First-principles data

* CaLa3In12 in P4/mmm, neutral In-on-La antisite (site 2 of 2), 32-atom cell, from the pure elements: GGA-PBEsol formation energy 2.4 eV
* Ni3Sb in Pm-3n, neutral interstitial N (N_i), supercell of 32 atoms, under nickel-rich conditions: HSE (remark: doubtful: it includes the strain energy of another functional's geometry) formation energy 1.4 eV
* Ca2Pt3NiSi4 in P-4m2, neutral Si interstitial, 30-atom cell, from the pure elements: SevenNet-l3i5 (machine-learned potential) formation energy 1.2 eV
* SiP, neutral missing P atom (v_P) in a sheet, supercell of 64 atoms, under phosphorus-rich conditions: PET-OMAD-S (machine-learned potential) formation energy 2.1 eV
* RuNiGe4 in Fmmm, neutral missing Ru atom (v_Ru), pure-element reservoirs, 24-atom supercell: r2SCAN+rVV10 formation energy 1.7 eV
* RhPdGa in I4mm, neutral Pd-on-Ga antisite (Pd_Ga), pure-element reservoirs, 27-atom supercell: HSE (remark: doubtful: it includes the strain energy of another functional's geometry) formation energy 2.2 eV
* In4NAs3 in P-4m2, neutral missing In atom (v_In) (next to 2 N), pure-element reservoirs, 32-atom supercell: r²SCAN formation energy 3.3 eV
* WMoIrAg in Pmm2, neutral W-on-Ag antisite (W_Ag) (next to 4 Ag, 6 Mo and 2 W), pure-element reservoirs, 32-atom supercell: HSE (remark: doubtful: it includes the strain energy of another functional's geometry) formation energy -0.6 eV
* Zr2NiAl8 in P4/mmm, neutral Zr interstitial, 44-atom cell, from the pure elements: GGA-PBEsol formation energy -0.1 eV
* TaNb3N4 in Amm2, neutral missing Nb atom (v_Nb) (site 3 of 3), pure-element reservoirs, 24-atom supercell: SevenNet-l3i5 (machine-learned potential) formation energy 3.4 eV
* MgYSc2O in P4/mmm, neutral native Sc interstitial (Sc_i), pure-element reservoirs, 30-atom supercell: vdW-DF2 (remark: doubtful: it includes the strain energy of another functional's geometry) formation energy 4.1 eV
* Sc2CoSi2 in C2/m, neutral missing Sc atom (v_Sc) (6-fold site), pure-element reservoirs, 30-atom supercell: PET-OMat-S (machine-learned potential) formation energy 3.1 eV
* Hf3Ru4Al in R-3m, neutral Al-on-Hf antisite (Al_Hf) (14-fold site), pure-element reservoirs, 32-atom supercell: r²SCAN formation energy 0.6 eV
* Hf4TiS10 in P-3m1, neutral S vacancy (site 1 of 5), 45-atom cell, from the pure elements: rVV10 formation energy 4.0 eV
* BiIn2Sb3Te9 in P1, neutral missing Te atom (v_Te) (site 7 of 9), pure-element reservoirs, 30-atom supercell: HSE06+D3(BJ) (remark: doubtful: it includes the strain energy of another functional's geometry) formation energy 1.9 eV
* InGa6Sb7 in R3m, neutral In-on-Sb antisite (In_Sb) (site 3 of 7), pure-element reservoirs, 42-atom supercell: PET-OMAD-S+D3(BJ) (machine-learned potential) formation energy 1.4 eV